Simulation summary

r2SCAN run on RuAl(110)/SiO2(0001) coincidence interface (α-quartz, O-terminated), Ru on Al site, interface supercell with 10:6 surface cells, twist 0°, SiO2 strain components 1.1% and -1%, 1 antisite atom per 1.26 nm² (remark: not checked against measurements; an idealized interface, with no sites tried inside the SiO2; the partner has distorted; the host has moments that may be an artifact; the interface was relaxed in a higher electronic state; the conductor would break within itself first; the fracture surfaces are metastable; the bare oxygen-rich face may have a lower form) finished: free-surface segregation energy from a substitutional site in bulk RuAl (negative if bound) (antisite atom on the RuAl fracture surface) = -0.34 eV